DFT results

When Sr$_{2}$PbGe$_{2}$ (Cmmm) is calculated with DFT-r2SCAN, the bulk modulus is 41 GPa.
We ran DFT-r2SCAN on Y2AuGa (P4/mmm) and found that its electrons per atom (filled shells, Ga 4p) is 2.4 and its band centre from the Fermi level (filled shells, Ga 4p) is -1.92 eV.
When Cr2Al3 (P4132) is calculated with DFT-r2SCAN, the mean Bader charge (Cr) is -0.39 e and the mean Bader charge (Al) is 0.26 e.
When the 151Eu Mössbauer resonance in EuZnSb$_{2}$ (P4/nmm) is calculated with r²SCAN+rVV10, the isomer shift against EuF3 (Eu) is -10.5 mm/s, the quadrupole coupling (Eu) is 2.57 mm/s, the field gradient Vzz (Eu) is 2.04 ×10²¹ V/m² and the field gradient's asymmetry (Eu) is 0.00.
We ran DFT-r2SCAN on MoPd$_{12}$In$_{3}$ (P4/mmm) and found that its field gradient Vzz (Mo) is 0.41 ×10²¹ V/m², its field gradient's asymmetry (Mo) is 0.00, its quadrupole coupling size (Mo) is 0.220 MHz and its highest NQR line (Mo) is 0.066 MHz.
When CsTl$_{2}$SeF (P2$_{1}$/m) is calculated with r²SCAN+rVV10, the calculated least direct gap is 1.27 eV and the calculated band gap with spin-orbit coupling is 1.13 eV.
When MgTaCoIr (F-43m) is calculated with DFT-r2SCAN, the states at the Fermi level per eV per atom of its element (Ta 5d) is 0.46, the states at the Fermi level per eV per atom of its element (Co 3d) is 0.26 and the states at the Fermi level per eV per atom of its element (Ir 5d) is 0.22.
We ran r²SCAN shifted to the HSE06 gap on KHS2O7 (P21/c) and found that its refractive index at long wavelengths is 1.54, its electronic permittivity is 2.37, its refractive index at 589 nm is 1.55, its birefringence at long wavelengths is 0.034, its birefringence at 589 nm is 0.035 and its Abbe number is 80.
We ran DFT-r2SCAN on SrRuAsF (P4/nmm) (remark: metallic, and in good metals electrons carry most of the heat) and found that its bulk over shear modulus is 1.86, its longitudinal sound speed is 4.74 km/s, its transverse sound speed is 2.65 km/s, its mean sound speed is 2.95 km/s, its Debye temperature is 333 K and its minimum lattice thermal conductivity is 0.80 W/(m K).
When KNa$_{3}$Au$_{2}$Sb$_{2}$ (Pm) is calculated with r²SCAN+rVV10, the electrons per atom (filled shells, Sb 5p) is 4.3 and the band centre from the valence band top (filled shells, Sb 5p) is -1.63 eV.
We ran DFT-r2SCAN on Y$_{4}$RuAl$_{12}$ (Im-3m) and found that its interband ε2 (0.5 eV) is 70, its interband ε2 (0.75 eV) is 40, its interband ε2 (1 eV) is 36, its interband ε2 (1.25 eV) is 34, its interband ε2 (1.5 eV) is 24 and its interband ε2 (2 eV) is 22.
When CrSnF4 (I41md) is calculated with r²SCAN+U, the gap slope with pressure is -27.3 meV/GPa, the calculated gap slope with log volume is 1.74 eV, the calculated least direct gap slope with log volume is 1.71 eV, the log moment slope with log volume is 0.02 and the hydrostatic bulk modulus is 63.6 GPa.
When Rh$_{5}$Ga$_{2}$As (Pbam) is calculated with DFT-r2SCAN, the interband ε2 (3 eV) is 12 and the interband ε2 (5 eV) is 8.6.
We ran DFT-r2SCAN on Rh$_{2}$CoAl (P4/mmm) and found that its plasma frequency is 4.80 eV, its rms Fermi velocity is 4.61 ×10⁵ m/s, its resistivity times mean free path is 12.4 ×10⁻¹⁶ Ω m², its lowest plasma frequency is 4.04 eV, its highest plasma frequency is 5.14 eV and its resistivity times mean free path along best axis is 10.1 ×10⁻¹⁶ Ω m².
We ran DFT-r2SCAN on Sc5Zr4Zn (P4/mmm) and found that its interband ε2 (3 eV) is 13 and its interband ε2 (5 eV) is 5.7.
When ZrTi$_{5}$ (Cmmm) is calculated with DFT-r2SCAN, the energy of formation is 0.10 eV per atom.
We ran r²SCAN+rVV10 on Fr$_{3}$SiTe$_{3}$ (C2/m) and found that its volume is 46.8 Å³ per atom.
When CdInAsS (R3m) is calculated with GW (G0W0@r²SCAN), the calculated least direct gap is 1.02 eV, the quasiparticle weight at valence top is 0.75, the quasiparticle weight at conduction bottom is 0.78, the calculated band gap with spin-orbit coupling is 0.91 eV and the calculated least direct gap with spin-orbit coupling is 0.91 eV.
When SrPb3S4 (Cmmm) is calculated with r²SCAN + spin-orbit coupling, the valence spin splitting is 0.00 meV, the valence spin splitting coefficient α is 0.00 eV Å, the conduction spin splitting is 0.00 meV and the conduction spin splitting coefficient α is 0.00 eV Å.
When Cu$_{4}$Ag$_{3}$ (C2/m) is calculated with DFT-r2SCAN, the absorption of a small sphere in water (400 to 700 nm) is 30 μm²/μm³ and the absorption of a small sphere in water (700 to 1350 nm) is 0.96 μm²/μm³.
We ran DFT-r2SCAN on Sr$_{2}$Rh$_{12}$Ge$_{7}$ (P-6) and found that its shear modulus is 65.4 GPa, its Young's modulus is 174 GPa, its Poisson ratio is 0.33, its density is 9.50 g/cm³, its hydrostatic bulk modulus is 168 GPa and its universal anisotropy index is 0.32.
We ran DFT-r2SCAN on Ta$_{3}$AlB$_{8}$ (P6/mmm) and found that its volume is 9.0 Å³ per atom.
We ran DFT-r2SCAN on Ba$_{2}$Pd$_{3}$PtSb$_{4}$ (P-4m2) and found that its density is 8.64 g/cm³.
When SrLaY$_{2}$Ru (P4/mmm) is calculated with DFT-r2SCAN, the elastic constant (C11) is 76.5 GPa, the elastic constant (C12) is 33.1 GPa, the elastic constant (C13) is 25.3 GPa, the elastic constant (C33) is 65.2 GPa, the elastic constant (C44) is 20.2 GPa and the elastic constant (C66) is 17.6 GPa.
We ran DFT-r2SCAN on CaYAuZn (P4mm) and found that its resistivity times mean free path along worst axis is 19.6 ×10⁻¹⁶ Ω m².
When CaZn(AsO$_{4}$)F (C2/c) is calculated with DFT-r2SCAN, the gap slope with pressure is 35.8 meV/GPa, the calculated gap slope with log volume is -3.29 eV, the calculated least direct gap slope with log volume is -4.16 eV and the hydrostatic bulk modulus is 91.8 GPa.
When NiCu$_{3}$ (Fm-3m) is calculated with DFT-r2SCAN, the states at the Fermi level is 0.42 per eV per atom.
When Y$_{2}$Cu$_{2}$Sn$_{3}$ (Cmcm) is calculated with DFT-r2SCAN, the interband ε2 (0.5 eV) is 50, the interband ε2 (0.75 eV) is 28, the interband ε2 (1 eV) is 26, the interband ε2 (1.25 eV) is 25, the interband ε2 (1.5 eV) is 23 and the interband ε2 (2 eV) is 24.
We ran r²SCAN + spin-orbit coupling on C$_{11}$H$_{15}$N$_{3}$O$_{6}$S (P2$_{1}$) and found that its r2SCAN gap with the coupling is 3.96 eV.
When Na$_{2}$CaMnAl$_{2}$(PO$_{4}$)$_{2}$(OH)$_{2}$F$_{4}$ (P-1) is calculated with r²SCAN+U, the field gradient Vzz (Na) is 1.03 ×10²¹ V/m², the field gradient's asymmetry (Na) is 0.15, the quadrupole coupling size (Na) is 2.59 MHz, the highest NQR line (Na) is 1.30 MHz, the field gradient Vzz (Ca) is 2.11 ×10²¹ V/m² and the field gradient's asymmetry (Ca) is 0.89.
We ran r²SCAN+rVV10 on Rb2NaCaCl5 (Cmcm) and found that its mean Bader basin volume (Rb) is 26.5 Å³, its mean Bader basin volume (Na) is 10.2 Å³, its mean Bader basin volume (Ca) is 13.4 Å³ and its mean Bader basin volume (Cl) is 35.0 Å³.
We ran DFT-r2SCAN on Ti$_{2}$NbC$_{3}$ (Pnma) and found that its absorption of a small sphere in water (400 to 700 nm) is 8.4 μm²/μm³ and its absorption of a small sphere in water (700 to 1350 nm) is 10 μm²/μm³.